DFT results

Q: What does r2SCAN+U give for VAl2O5 (Cmcm)?
A: The stabilisation energy of spiral magnetic order with respect to the lowest-energy collinear order is 0.0 meV per magnetic atom, the deviation from collinearity of the nearest mutually rotated spins in the spin spiral is 0.00 ° and the magnitude of the spin-spiral wave vector q is 0 ° per nm.

Task: estimate the r2SCAN result for CuAgCaCl4 (P4/mmm).
Answer: crystallographic density D_x 3.58 g/cc, decomposition energy (negative if stable) 185 meV atom⁻¹ and cohesive energy E_c 3.35 eV atom⁻¹

Q: What does r2SCAN give for SrCo2NbN3 (P4/nmm) (remark: the magnetic order is undecided)?
A: The maximum local moment m_max is 2.06 μ_B, the J_s is 0.27 T, the spin polarization ratio at the Fermi energy (absolute value) is 41 % and the energy by which FM order is favored over the best competing order is 0.0 meV per magnetic atom.

Q: What does r2SCAN give for SrAgGeNbO6 (R3)?
A: The computed band gap is 3.1 eV.